According to transition-state theory on r²SCAN+rVV10, the reaction [C12H28NSi]* + Ru(EtCp)2 → EtCp* + [C12H28NSi]Ru(EtCp)* (Ru(EtCp)2 = bis(ethylcyclopentadienyl)ruthenium) at a full inhibitor layer of (dimethylamino)dimethyl(octyl)silane (bound by SiMe2(nOct)(NMe2) → SiC12H28N* + ½ H2; 1.9 per nm²), less one molecule per cell, on clean Ru(0001) (1.57 nm² surface unit cell, gas-phase pressure of 10 Pa) (remark: not checked against measurements; a structure isn't fully relaxed; from a constrained structure, not a true saddle; the final products' energy is unknown; the reference layer relaxed to a lower form; with estimated vibrations) has a log10 of the net rate per site in s⁻¹, ignoring competing reactions (150 °C) of -35.9, a log10 of the net rate per site in s⁻¹, ignoring competing reactions (250 °C) of -28.6 and a log10 of the net rate per site in s⁻¹, ignoring competing reactions (350 °C) of -24.2.
According to transition-state theory on rev-vdW-DF2//r²SCAN+rVV10, tricarbonyl(trimethylenemethane)ruthenium adsorbed on a full inhibitor layer of butanethiol (bound by BuSH → C4H9S* + H*; 0.7 per nm²) on dried non-crystalline SiO2 featuring exposed, strained Si sites and free OH groups at an areal density of 1.4 nm⁻² (1.45 nm² surface unit cell, gas-phase pressure of 10 Pa) (remark: not checked against measurements; one patch of a glass that a learned potential made; the slab has a lower form; with estimated vibrations) has a log10 of the equilibrium fractional coverage by the intact molecule, ignoring reactions (250 °C) of -9.0.
At the transition-state theory on r²SCAN+rVV10 level, H2O adsorbed on a full inhibitor layer of 1,3-dimethylimidazol-2-ylidene (bound by IMe → C5H7N2* + ½ H2; 3.4 per nm²) on bare Cu(111) (1.48 nm² cell) (remark: this method missed its lab check on layers' densities and losses) shows a Arrhenius activation energy of molecular desorption (250 °C) of 0.38 eV, a log10 of the prefactor of molecular desorption in s⁻¹ (250 °C) of 14.8, a log10 of the rate constant of molecular desorption in s⁻¹ (150 °C) of 10.3, a log10 of the rate constant of molecular desorption in s⁻¹ (250 °C) of 11.2, a log10 of the rate constant of molecular desorption in s⁻¹ (350 °C) of 11.8 and a log10 of the rate constant of molecular desorption in s⁻¹ (450 °C) of 12.2.
According to ωB97M-V//r²SCAN+rVV10, Hf(NO3)4 adsorbed on a full inhibitor layer of acetic acid (bound by AcOH + OH* → C2H3O2* + H2O; 6.7 per nm²), less one molecule per cell, on amorphous HfO2 with 6.7 OH per 100 Å² of surface (simulation cell cross-section 1.19 nm²) (remark: not checked against measurements; includes a rearrangement of the surface; one patch of a glass that a learned potential made) has a molecular adsorption energy (negative if bound) of -1.70 eV.
According to transition-state theory on optB88-vdW//r²SCAN+rVV10, the reaction 2 C2H5S* → C4H10S* + S* at a full inhibitor layer of ethanethiol (bound by EtSH → C2H5S* + ½ H2; 5.0 per nm²) on clean (100)-oriented TiN surface (simulation cell cross-section 1.78 nm²) (remark: r2SCAN+rVV10 missed its lab check on layers' densities and losses; other bonds change too; the products may lie far above their lowest places; with estimated vibrations) has a log10 of the reverse rate constant in s⁻¹ (250 °C) of 1.3.
At the transition-state theory on rev-vdW-DF2//r²SCAN+rVV10 level, the reaction Si(OH)(OtBu)3 → Si(OtBu)3* + OH* (Si(OH)(OtBu)3 = tris(tert-butoxy)(hydroxy)silane) at a full inhibitor layer of butanethiol (bound by BuSH → C4H9S* + ½ H2; 6.1 per nm²), less one molecule per cell, on clean W(110) (1.48 nm² surface unit cell, gas-phase pressure of 10 Pa) (remark: not checked against measurements; a surface atom is drawn up, over an unknown barrier; from a constrained structure, not a true saddle; its electronic state is in doubt; the reference layer relaxed to a lower form; with estimated vibrations) shows a log10 of the rate constant of the reaction from the adsorbed state in s⁻¹ (250 °C) of -60.0.
At the rev-vdW-DF2//r²SCAN+rVV10 level, the reaction C5H13O2Si* + H2 → C5H14O2Si + H* at a full inhibitor layer of trimethoxy(propyl)silane (bound by Si(nPr)(OMe)3 → SiC5H13O2* + CH3O*; 1.3 per nm²) on clean C54-TiSi2(001) (simulation cell cross-section 1.57 nm²) (remark: r2SCAN+rVV10 missed its lab check on layers' densities and losses; the slab has a lower form) shows a reaction energy (from the separated reactants to the adsorbed products) of 0.33 eV, a reaction energy (from the separated reactants to the separated products) of 1.86 eV and a desorption energy of the gaseous product of 1.54 eV.